Computed values

crystal  system  method  smallest chlorine–tin–oxygen angle [°]  widest angle at tin between Sn–Cl and Sn–O bonds [°]  O–Sn–O interatomic angle [°]
gaseous SnCl3(hfac)  name: trichloro(hexafluoroacetylacetonato)tin  ωB97X-D3(BJ)  84  169  80